DFT results

HF attack on a GeH₂(OH)-SiH₃ cluster representing SiGe with Ge–Si bond rupture in aqueous medium, 3 further explicit waters, etchant at 1 mol/L, direct path with no adduct; PBE0-D3(BJ)/SMD//B3LYP-D4 (remark: this method missed its lab check; ωB97M-V's barriers for Ge and SiGe are far above those from measured etch rates); Gibbs free energy of activation ΔG‡ at 25 °C for the greatest climb from the reactants or any previously reached minimum: 146.4 kJ/mol; log10(k_Eyring/s⁻¹) per bond at 25 °C with 1 mol/L etchant: -12.9
GaF₃ adsorbed on silanol-terminated α-cristobalite SiO₂(101), 4.9 single (non-geminal) silanols per nm², coverage 0.61 per nm², intact; rev-vdW-DF2//r2SCAN+rVV10 (remark: the same calculation in r2SCAN+rVV10 missed its lab check); electronic adsorption energy ΔE_ads, exothermic negative: -1.46 eV